r²SCAN+rVV10 predicts that SiMe3Cl adsorbed on Ir(111), with a quarter layer of O in fcc hollows (2×2) (coverage 0.98 per nm², intact) (remark: at best metastable, as a reacted form is lower in r2SCAN+rVV10) has a net charge of the adsorbed species by Bader partitioning of 0.14 e and a work function change upon adsorption of -1.31 eV.

r²SCAN+rVV10 predicts that CH<sub>4</sub> adsorbed on the clean β-Mo<sub>2</sub>N(001) surface (coverage 0.69 per nm², intact) (remark: the surface is metastable, as it has a lower form) has a net charge of the adsorbed species by Bader partitioning of -0.04 e and a work function change upon adsorption of -0.22 eV.

rev-vdW-DF2 gives Ni(Me-amd) adsorbed on Al/Ni-terminated NiAl(110) precovered with 4.3 CN per nm² (0.94 nm² cell, Me-amd: N,N'-dimethylacetamidinate) (remark: the surface itself rearranges; the search may have missed a lower arrangement of the layer) a net charge of the adsorbed species by Bader analysis of -0.67 e, an adsorption-induced work function change of -0.74 eV and a highest harmonic wavenumber of the adsorbate of 3070 cm-1.

rev-vdW-DF2 gives CH<sub>3</sub>CH<sub>2</sub>C(O)CHCCHCHCH(ads) on Ru(0001) a net charge of the adsorbed species by Bader analysis of -1.15 e, an adsorption-induced work function change at a coverage of one adsorbate per 1.02 nm² of -1.08 eV and a highest harmonic wavenumber of the adsorbate of 3044 cm-1.

r²SCAN+rVV10 gives NF3 adsorbed on β-Si3N4(0001) with 6.0 OH and 6.0 NH per nm² (coverage 0.67 per nm², intact) (remark: the surface is metastable, as it has a lower form) a net charge of the adsorbed species by Bader partitioning of -0.01 e and a change in vacuum level on adsorption of -0.02 eV.

rev-vdW-DF2 predicts that CH<sub>3</sub>CC on the Si-terminated C49-TiSi<sub>2</sub>(021) surface (a < c < b) has a net charge of the adsorbed species by Bader analysis of -1.83 e, an adsorption-induced work function change at a coverage of one adsorbate per 1.36 nm² of -0.22 eV and a highest harmonic wavenumber of the adsorbate of 2999 cm-1.

rev-vdW-DF2 predicts that Ti/γ-TiAl(110) (Al termination) has a net charge of the adsorbed species by Bader analysis of 0.50 e, an adsorption-induced work function change at a coverage of one adsorbate per 1.37 nm² of -0.28 eV and a highest harmonic wavenumber of the adsorbate of 193 cm-1.

rev-vdW-DF2 predicts that CH<sub>3</sub>CHOH(ads) on Ni(111) has a net charge of the adsorbed species by Bader analysis of -0.11 e, an adsorption-induced work function change at a coverage of one adsorbate per 0.85 nm² of -0.77 eV and a highest harmonic wavenumber of the adsorbate of 3500 cm-1.

rev-vdW-DF2 predicts that RhCl2 on CO-precovered Rh(211) (5.6 CO/nm²) (1.07 nm² surface supercell) has a net charge of the adsorbed species by Bader analysis of -0.42 e, an adsorption-induced work function change of -0.04 eV and a highest harmonic wavenumber of the adsorbate of 216 cm-1.

r²SCAN+rVV10 predicts that iPrOH adsorbed on Co(0001), with a full layer of H in fcc hollows (coverage 1.19 per nm², intact) has a net charge of the adsorbed species by Bader partitioning of 0.00 e, a work function change upon adsorption of -0.26 eV and an adsorbate spin magnetic moment from Hirshfeld partitioning (absolute value) of 0.01 μB.

r²SCAN+rVV10 predicts that AlCl3 adsorbed on α-quartz SiO2(10-10) with 7.6 vicinal silanols per nm² (coverage 0.76 per nm², intact) has a net charge of the adsorbed species by Bader partitioning of 0.04 e and a change in vacuum level on adsorption of 0.60 eV.

r²SCAN+rVV10 gives Cr(CO)<sub>6</sub> on an initially clean (111) surface of CoSi<sub>2</sub>, topmost layers Si-Co-Si (coverage 0.91 per nm², intact) a net charge of the adsorbed species by Bader partitioning of -0.06 e and a work function change upon adsorption of -0.08 eV.

rev-vdW-DF2 gives SiH<sub>2</sub>Cl on Si-terminated MnP-type RhSi(011), axes b < a < c (remark: some starts fell apart, so it may be short-lived) a net charge of the adsorbed species by Bader analysis of 0.12 e, an adsorption-induced work function change at a coverage of one adsorbate per 1.58 nm² of -0.12 eV and a highest harmonic wavenumber of the adsorbate of 2155 cm-1.

rev-vdW-DF2 gives Al(CH3)3 adsorbed on Al-terminated θ-CuAl2(001) precovered with 2.2 dmap per nm² (1.83 nm² cell, dmap: 1-dimethylamino-2-propoxide) (remark: the surface itself rearranges) a net charge of the adsorbed species by Bader analysis of -0.01 e, an adsorption-induced work function change of 0.74 eV and a highest harmonic wavenumber of the adsorbate of 2988 cm-1.

rev-vdW-DF2 gives MoO(OH)Cl<sub>2</sub> on tetragonal MoSi<sub>2</sub>(112) with Si termination a net charge of the adsorbed species by Bader analysis of -2.49 e, an adsorption-induced work function change at a coverage of one adsorbate per 1.24 nm² of 0.50 eV and a highest harmonic wavenumber of the adsorbate of 3356 cm-1.

rev-vdW-DF2 predicts that SiOC(CH3)(CHC(CH3)(O)) adsorbed on Ni/Si-terminated NiSi(010) (axes b < a < c) (remark: some starts fell apart, so it may be short-lived) has a net charge of the adsorbed species by Bader analysis of -1.13 e, an adsorption-induced work function change at a coverage of one adsorbate per 1.16 nm² of -0.39 eV and a highest harmonic wavenumber of the adsorbate of 3057 cm-1.